We ran ωB97M-V//ωB97X-D3(BJ) on gaseous AlMe2(OiPr) (name: isopropoxodimethylaluminium (DMAI)) (remark: not checked against measurements) and found that its first vertical ionization energy is 9.70 eV and its AIE is 8.96 eV.
When SiBr3N(CH3)2* → N(CH3)2* + SiBr3* on Si-terminated tetragonal MoSi2(112) is calculated with rev-vdW-DF2 (remark: not checked against measurements), the ΔE of reaction with adsorbates at infinite separation is -0.97 eV.
We ran r²SCAN on wurtzite Al0.67Sc0.33N in which Mg replaces 8.33% of the cations and O replaces 8.33% of the anions (zero stress, one Al28Sc16Mg4N44O4 special quasirandom structure (SQS)) (remark: the same calculation in r2SCAN+rVV10 missed its lab check) and found that its thickness coupling coefficient kt² is 25.9 %.
When [MoOF4(HF)](aq) (six-coordinate, distorted octahedral, singlet spin state) is calculated with B3LYP-D4/C-PCM with no outer waters, the largest harmonic vibrational wave number ν̃ is 3815 cm-1.
When the reaction O-H* + Hf(MeCp)2Me(OMe) → O-Hf(MeCp)2(OMe)* + CH4 (Hf(MeCp)2Me(OMe) = methoxo(methyl)bis(methylcyclopentadienyl)hafnium) at a full inhibitor layer of butanethiol (bound by BuSH + OH* → C4H9S* + H2O; 3.3 per nm²), less one molecule per cell, on amorphous HfO2 with 6.7 OH/nm² (in-plane cell area 1.19 nm²) is calculated with optB88-vdW//r2SCAN+rVV10 (remark: not checked against measurements; one patch of a glass that a learned potential made), the transition-state energy relative to the separated reactants is -0.59 eV, the activation energy from the adsorbed state is 0.61 eV, the TS energy on the inhibited surface relative to that on the uninhibited surface, each at its best site is 0.06 eV, the E(adsorbed products) − E(separated reactants) is -2.80 eV and the ΔE_rxn (separated reactants → separated products) is -2.65 eV.
We ran ωB97M-V//ωB97X-D3(BJ) on the gas-phase dissociation SeEtF → SeF + C2H5 (remark: not checked against measurements) and found that its bond strength (BDE, 0 K) is 2.66 eV.
We ran r2SCAN+rVV10 on the reaction MoCl5 → MoCl5* (between the inhibitors) at a full inhibitor layer of 1-octanethiol (bound by OctSH → C8H17S* + ½ H2; 5.9 per nm²), less one molecule per cell, on bare Mo(110) (1.54 nm² cell) (remark: not checked against measurements; the inhibitors move aside, over an unknown barrier; the reference layer relaxed to a lower form; the top may be a constrained point on the way into the layer) and found that its transition-state energy relative to the separated reactants is -0.55 eV.
When TaCl5 on 2×1-reconstructed Si0.5Ge0.5(100) with both atoms of each dimer capped by one Cl (adsorbed as the whole molecule, 0.82 per square nanometre) is calculated with ωB97M-V//r2SCAN+rVV10 (remark: not checked against measurements; one random arrangement of the alloy), the E_ads (negative for stable adsorption) is -0.52 eV.
When one HCl molecule in reduced-density amorphous SiO2 (most stable location in one simulation box, center-to-nearest-atom distance in undisturbed glass: 3.27 Å, shortest contact: H···O 2.00 Å) is calculated with rev-vdW-DF2 on r2SCAN+rVV10 geometries (remark: not checked against measurements; the glass is a bond-switching model), the energy of solution from the gas phase (negative if energetically favourable) is -0.37 eV.
We ran HSE06 on the O vacancy in TaN(001)/m-HfO2(001)/TaN(001) (interface 1, m-HfO2 side, 4.4 Å from the electrode's surface plane, site bonded to 3 Hf, 7.5×10¹³ /cm²) (remark: one site in one model) and found that its number of electrons transferred from the defect to the electrode (Bader) is -0.01 and its d_min(Hf–Hf) across the vacancy is 3.42 Å.
When the gas-phase dissociative ionization e⁻ + Si(OEt)2 → Si(OEt)⁺ + OEt + 2 e⁻ is calculated with r2SCAN-D4//ωB97X-D3(BJ) (remark: not checked against measurements; a structure keeps a stray imaginary mode), the thermodynamic threshold energy at 0 K is 10.73 eV.
When a full inhibitor layer of butanethiol (bound by BuSH → C4H9S* + H*) on pristine C54-TiSi2(001) (supercell area 1.57 nm², surface density 5.1 molecules per nm²) is calculated with optB88-vdW//r2SCAN+rVV10 (remark: r2SCAN+rVV10 missed its lab check on layers' densities and losses; the slab has a lower form), the average reaction energy per molecule is -1.96 eV and the reaction energy for reinstating the most weakly bound molecule in the layer is -1.49 eV.